Calculations on Nb₄CN₃ in P6̄m2, hexagonal with DFT-r2SCAN yield a magnetic moment of 0.0 μB/atom.
Calculations on RaTiO₃ (radium titanium oxide) in P6₃/mmc, hexagonal with r²SCAN+rVV10 yield a magnetic moment of 0.0 μB/atom.